First-principles data

formula; case; method; remark; W 4f7/2 core-level binding energy relative to EF (calibrated against one experimental peak) [eV]; W 4f7/2 chemical shift referenced to the substrate's own W 4f7/2 line [eV]
adsorbate-free W(110); "surface W atom (bonded to H and 10 W; level with the adsorbate-free surface's top heavy atom; one of 2 alike) beside the adsorbed product of the step NH3 → NH2* + H* (NH3 dissociates at a bond to H), surface concentration Γ = 0.88 nm⁻²"; PBEsol ΔSCF on r2SCAN+rVV10 geometries; "its lab check passed, but had no case like this; the product may have lower forms"; 31.19; -0.21